- electron-impact production of Cl⁺ from gaseous LaCl with neutral La and 2 free electrons in the final state: PBE0-D3(BJ)//ωB97X-D3(BJ) (remark: not checked against measurements; includes a large, rough spin-orbit shift; a ground state's spin is unsure; an atom's spin-orbit lowering may be too small) thermochemical threshold at 0 K 18.06 eV
- the gas-phase dissociation MoO2Cl(OiPr)⁻ → MoO2(OiPr)⁻ + Cl: ωB97M-V//ωB97X-D3(BJ) (remark: not checked against measurements; far from the other functionals) energy change on dissociation at 0 K 4.35 eV
- amorphous In-Ga-O with In:Ga = 1:1, O atom (bonded to 1 In and 2 Ga; 3.13 Å from the defect) at an O vacancy holding one H (charge +1; as H on metal; the missing O was bonded to 2 In and 1 Ga; nearest metals Ga at 1.7 Å, In at 2.1 Å, In at 2.8 Å, Ga at 3.1 Å and Ga at 3.2 Å): HSE06 on r²SCAN geometries (remark: such values missed their lab check; a learned potential made the glass) oxygen-17 quadrupolar coupling C_Q 4.60 MHz
- rupture of the Si–F bond in Si(OH)3-F by hydrolysis in aqueous medium with H3PO4 as promoter, associative pathway, 3 additional explicit waters, etchant concentration 1 mol/L: PBE0-D3(BJ)/SMD//B3LYP-D4 (remark: this method missed its lab check) ΔG‡(25 °C, largest rise from reactants or any earlier minimum) 71.9 kJ/mol, base-10 logarithm of the per-bond Eyring rate in s⁻¹ at 25 °C and an etchant concentration of 1 mol L⁻¹ 0.2
- reaction Ti(CH3CH(CH3)O)(NH)* → Ti(CH3CH(CH3)O)N* + H* on N/Ti-terminated TiN(100): RPBE//rev-vdW-DF2 (remark: the barrier may be too low, as DFT didn't follow the whole path) forward activation barrier from the adsorbed reactant 0.99 eV
- gas-phase reaction MoBr → Mo + Br: ωB97M-V//PBE0-D3(BJ) reaction enthalpy for bond cleavage at 298 K 311.3 kJ/mol, ΔrG (298 K, 1 bar) 286 kJ/mol, ΔrG (500 K, 1 bar) 268 kJ/mol, ΔrG (700 K, 1 bar) 250 kJ/mol
- alpha-Al2O3 in R-3c, Cl on O's site next to a vacancy of Al, charge +1, spin 1/2, about C1 symmetry, nucleus: O with 3 Al at 1.88 to 1.92 Å, with the most spin: PBEsol on HSE06 geometries (remark: the ground state is unsure) isotropic part of the ¹⁷O hyperfine tensor -42.3 MHz, b(¹⁷O) in A∥ = a + 2b -77.6 MHz, quadrupolar coupling constant χ of oxygen-17 -6.84 MHz, ∫(ρ↑ − ρ↓) dV over the atom's Voronoi cell 0.482 electrons
- the gas-phase dissociative ionization e⁻ + AlH2Me → AlH2⁺ + CH3 + 2 e⁻: r²SCAN-D4//ωB97X-D3(BJ) (remark: not checked against measurements) thermochemical threshold at 0 K 10.51 eV
- isolated system of one neutral carbon atom and one neutral sodium atom, most stable electronic state found, E = 0 for the dissociated atoms: scalar-relativistic MP2 (remark: not checked against measurements) pair potential V(r) at r = 0.3 Å 740.6 eV, pair potential V(r) at r = 0.35 Å 525.0 eV, pair potential V(r) at r = 0.4 Å 376.0 eV, pair potential V(r) at r = 0.45 Å 272.3 eV, pair potential V(r) at r = 0.5 Å 199.7 eV, pair potential V(r) at r = 0.6 Å 111.7 eV
- bare ruthenium(0001), reaction [C5H7O2]* + Ru(tmm)(CO)3 → [C5H7O2]Ru(tmm)(CO)2* + CO (Ru(tmm)(CO)3 = tricarbonyl(trimethylenemethane)ruthenium) at a full inhibitor layer of acetylacetone (enol) (bound by Hacac → C5H7O2* + ½ H2; 2.5 per nm²), supercell area of 1.57 nm²: r²SCAN+rVV10 qB(reacting O, TS) from Bader charge analysis -1.18 e, qB(reacting Ru, TS) from Bader charge analysis 0.86 e, qB(reacting C, TS) from Bader charge analysis 1.14 e
- (010) surface of α-MoO3 with 7.0 HF per nm² adsorbed on the clean surface, reaction HF(g) → HF(surface, split or whole), cell area 1.29 nm²: rev-vdW-DF2//r²SCAN+rVV10 (remark: not checked against measurements; a rebuilt layer, which a real surface needn't reach; the slab may be too thin) average reaction energy from zero to this coverage -0.49 eV, mean energy of reaction for raising the coverage from 5.4 per nm² to this value -0.63 eV
- Cl_O in a-InGaZnO4 (cooling rate 3 K/ps), O site, original bond lengths Zn–O 2.02 Å, In–O 2.07 Å, Zn–O 2.10 Å, In–O 2.12 Å: DD-PBE0 (remark: a learned potential made the glass; not checked against measurements; one site in one model; the ion has left its site, so it's more like an interstitial near a neutral vacancy; includes a lasting rearrangement of the glass) (1−/1+) thermodynamic transition level below the conduction band edge -0.38 eV
- Cl_O in amorphous In-Ga oxide (In:Ga = 1:2), EF = EC, with ½Cl2 and ½O2 as reference states: HISS (remark: a learned potential made the glass; not checked against measurements; some of its traps are shallow in r2SCAN, and may ionise in a larger cell) SD of E_form over sites (charge state -1) 0.68 eV
- the reaction CH3C* → CH2C* + H* on Sc/Si-terminated ScSi(010) (axes c < a < b): harmonic transition-state theory on optB88-vdW//rev-vdW-DF2 (remark: the same calculation in rev-vdW-DF2 missed its lab check on barriers) log10 of the forward rate constant in s⁻¹ at 200 °C 6.0, log10 of the forward rate constant in s⁻¹ at 300 °C 7.3, log10 of the forward rate constant in s⁻¹ at 400 °C 8.2, log10 of the reverse rate constant in s⁻¹ at 300 °C, per site at unit coverages 5.6
- adsorbed RhH(PF3)4 on the Si-terminated (011) surface of MnP-type RhSi (axis convention b < a < c): rev-vdW-DF2 ΔE_ZPE upon adsorption -0.03 eV, net atoms-in-molecules (AIM) charge of the adsorbate -0.17 e, adsorbate-induced work function change, one adsorbate per 1.58 nm² -0.16 eV, highest adsorbate normal-mode frequency (harmonic approximation) 1507 cm^-1
- interstitial C at the coincidence interface of tetragonal MoSi2(110) with Ti(0001), 1 solute per 0.71 nm², 4:9 surface unit cell match, twist angle 0.1°, Ti strain 2.8% and 2.5%: DFT-PBEsol (remark: the same calculation in r2SCAN missed its lab check; an idealized interface, with no sites tried inside the Ti; the conductor would break within itself first) free-surface minus interface segregation energy per solute atom (Rice-Wang, negative = embrittling), with the solute on the Ti fracture surface 0.05 eV
- gas-phase reaction LaPh3 → LaPh2 + Ph: ωB97M-V//PBE0-D3(BJ) (remark: not checked against measurements) reaction enthalpy for bond cleavage at 298 K 334.4 kJ/mol, ΔrG (298 K, 1 bar) 285 kJ/mol, ΔrG (500 K, 1 bar) 248 kJ/mol, ΔrG (700 K, 1 bar) 212 kJ/mol
- monoclinic hafnium(IV) oxide, vacant oxygen site (Va_O), 4-fold Hf-coordinated O site, mean distance 2.20 Å, total magnetic moment 1 μB for q = -1 and 2 μB for q = -2: DD-r²SCAN (remark: the spin is unsure; the host also self-traps holes; such values missed their lab check) vertical PL energy, valence band hole captured by the defect at q = -2 5.38 eV
- YB2C2 in P4/mbm, no. 127, crystal structure from r2SCAN: r²SCAN with spin–orbit coupling + Boltzmann transport with a constant mean free path (remark: the same calculation in r2SCAN missed its lab check) apparent carrier concentration from the magnitude of the mean Hall coefficient at 295 K 2.26 ×10²² cm⁻³, carrier Hall mobility normalised to a mean free path of 1 nm at 295 K 1.86 cm² V⁻¹ s⁻¹
- formation of surface-bound Al(Me-amd) and N(CH3)2 species from adsorbed Al(N(CH3)2)(Me-amd) on the Al/Ni-terminated NiAl(110) facet, Me-amd: N,N'-dimethylacetamidinate: harmonic transition-state theory on optB88-vdW//rev-vdW-DF2 (remark: the same calculation in rev-vdW-DF2 missed its lab check on barriers) log10 of the forward rate constant in s⁻¹ at 200 °C 2.2, log10 of the forward rate constant in s⁻¹ at 300 °C 4.2, log10 of the forward rate constant in s⁻¹ at 400 °C 5.6, log10 of the reverse rate constant in s⁻¹ at 300 °C, per site at unit coverages 11.4
- wurtzite AlN in P63mc, Sn on Al's site, net spin 0 μB at charge +1 and 1 μB at charge 0: DFT-HSE06 (remark: one charge is never the lowest (negative U); such barriers missed their lab check, and real ones can be far lower) electron capture barrier from Marcus theory (initial charge state +1) 0.00 eV
- amorphous form of Ga2O3, O atom (of a hydroxyl; neighbours Ga at 1.90 Å (which has 4 O), Ga at 2.15 Å (5 O); H at 0.970 Å; 0.97 Å from the defect) at interstitial H (charge +1; as a hydroxyl; nearest metals Ga at 2.4 Å, Ga at 2.6 Å, Ga at 2.6 Å, Ga at 3.1 Å and Ga at 3.4 Å): r²SCAN with a full core hole (remark: such values missed their lab check; a learned potential made the glass; includes a lasting rearrangement of the glass) O K-edge absorption onset shift relative to the same atom without the defect 1.60 eV, defect-induced shift of the same atom's O K-edge absorption centroid 0.49 eV
- amorphous SiO2 with one OH group to six Si (modelled as Si36O75H6), reaction Si-O + HCl → Si-Cl + H-O of one molecule with one Si-O bond, at one 1.61 Å bond picked for a low transition state, with the attacked Si bonded to 4 O, and the leaving O to 2 Si at an angle of 140° to the bond: PBE0-D3(BJ) on r²SCAN+rVV10 geometries (remark: barely checked against measurements; the glass is a bond-switching model; probably about 0.2 eV too low, to judge by coupled cluster on molecules; the highest of 2 saddles; a higher saddle may lie on the way) saddle-point energy (isolated molecule + pristine glass taken as zero) 0.67 eV, reaction barrier measured from the molecule's most stable state beside the bond 1.13 eV
- polar Pca2_1 HfO2(111) slab between the N faces of two MoN(0001) electrodes shorted together, tFE = 6 cation layers, MoN (NiAs type) strained to the FE, abrupt interfaces, single domain, P referenced to Fm-3m fluorite: LDA on r²SCAN+rVV10 geometries (remark: the same calculation in HSE06 missed its lab check; the electrode is strained by up to 5.9%; an electrode reconstructed) conduction-band offset from the electrode Fermi level (P away from the interface) 2.88 eV, electron barrier height for polarization directed toward the interface 2.70 eV, hole Schottky barrier height with polarization pointing away from the interface 1.37 eV, hole SBH at the interface on the head side of the polarization vector 1.55 eV